compound, space group, case, theory, remark, result
W2Mo2S3Se5, P3m1, biaxially strained by -0.75% in the (0001) plane, PBE+D3(BJ), -, "hole mass (harmonic mean over directions) 1.113 m_e; energy relative to the unstrained cell 1.757 meV/atom; mean in-plane stress, positive in tension -1.885 GPa"
Cs4TiSnCl12, P4/mmm, pressurized to 1 GPa, HSEsol, -, computed smallest direct gap 3.642 eV
CuCo7, P4/mmm, biaxially strained by -1.5% in the (001) plane, r2SCAN, -, computed band gap 0.00 eV
Au4PdIn2Sn, Pmm2, -, PBEsol, -, volume 19.4 Å³ per atom
indium(II) sulfide, -, "nanosheet, +1.5% in-plane uniaxial strain perpendicular to the shortest lattice vector", PBE+SOC, -, computed smallest direct gap 2.110 eV
GaAlO3, Pm-3m, -, PW91, -, density of states within about 0.2 eV of the Fermi level 0.399 states/eV per atom
AuCu3-type ScGa3, -, keeping the ScAl3 lattice, vdW-DF-cx, -, bulk modulus 74 GPa
germanium(IV) nitride, I-43d, -, PBEsol, -, energy relative to the P63/m structure 48.93 meV/atom
AgCuAl2, R3m, -, EAM (force field), without LO-TO splitting, highest zone-center phonon 287 cm⁻¹
Ti2IrPdSi4, Pm, biaxially strained by -3% in the (001) plane, r2SCAN, -, longest distance from Si to its first shell of neighbours 3.166 Å; strain normal to the (001) plane 5.439 %
La2ScTaO7, Cmmm, -, r2SCAN, -, density 6.518 g/cm³; mean distance to the nearest neighbour 2.138 Å; lattice constant a 7.404 Å; lattice constant b 10.93 Å; lattice constant c 3.875 Å; mean distance from the Sc site to its 8 nearest neighbours 2.454 Å
La2TlCoO6, P21/c, -, PBE+U, -, magnetic moment 0.00 μB per atom
Al7As6Sb, R3m, -, PBEsol, -, hole mass (harmonic mean over directions) 0.284 m_e
diamond-cubic germanium, Fd-3m, -, LDA, -, density of states within about 0.2 eV of the Fermi level 0.019 states/eV per atom
Al3S4, Fd-3m, -, vdW-DF-C09, -, bulk modulus 87 GPa
LiCu4BiO4, C2, -, PBEsol, -, lattice constant a 7.855 Å; lattice constant b 7.997 Å; lattice constant c 5.563 Å; density 6.716 g/cm³; mean distance to the nearest neighbour 1.884 Å; β of the conventional cell 130.9 °